Computed values

According to DFT-LDA, a SnS-type PbSnSeTe monolayer with Sn and Se on top and Pb and Te on the bottom (in a form that is relaxed from a start with the two planes slid opposite ways, and the metals close together between the chalcogens, on the polar form's lattice) (remark: not checked against measurements) has an energy relative to the polar phase of 269.80 meV per 4-atom cell.
According to HSE06 + one-dimensional multiphonon theory, a vacancy–lithium defect pair (Vac_O–Li_Ga) in beta-Ga2O3 (space group C2/m) (Ga site with 4 O neighbours at a mean 1.84 Å and O site with 3 Ga neighbours at a mean 1.91 Å, magnetic moment 1 μ_B at q = +1 and 0 μ_B at q = 0) (remark: the carrier changes its orbital on the way; other routes probably dominate; such values missed their lab check badly, and real capture can be far faster) has an electron trapping cross-section at room temperature, direct multiphonon mechanism, trap charge +1 before capture of 1.8e-21 cm², an electron trapping cross-section at 150 K, direct multiphonon mechanism, trap charge +1 before capture of 1.3e-22 cm², an electron trapping cross-section at 450 K, direct multiphonon mechanism, trap charge +1 before capture of 2e-20 cm², a C_n (300 K, direct multiphonon capture, defect charge q = +1 before capture) of 3.9e-14 cm³/s and an E_σ for electron capture near 300 K, initial charge state q = +1 of 0.14 eV.
At the harmonic transition-state theory on rev-vdW-DF2 level, the elementary step Cu(CH3N(CH3)CH2C(CH3)O)* -> Cu* + CH3N(CH3)CH2C(CH3)O* over Al/Cu-terminated η2-CuAl(001), axis setting b < c < a (remark: this method missed its lab check on barriers; the saddle has no imaginary mode on a rigid slab) shows a decadic logarithm of the forward rate coefficient in s⁻¹ at 200 °C of 6.2, a decadic logarithm of the forward rate coefficient in s⁻¹ at 300 °C of 7.3, a decadic logarithm of the forward rate coefficient in s⁻¹ at 400 °C of 8.1 and a log10 of the reverse rate constant in s⁻¹ at 300 °C, per site at unit coverages of 6.7.
At the PBEsol ΔSCF on r2SCAN+rVV10 geometries level, an S atom (in SH; bonded to H, and to 2 In of the surface) of the adsorbed product of the step OH* + H2S → SH* + H2O on surface-hydroxylated bixbyite-structured In2O3(111) bearing 3.4 bridge-bonded OH per nm² (adsorption density 0.56 nm⁻²) (remark: its lab check passed, but had no case like this; the product may have lower forms) shows a S 2p3/2 core ionization energy (relative to the vacuum level of the surface with no adsorbate, calibrated using one experimental peak) of 166.52 eV.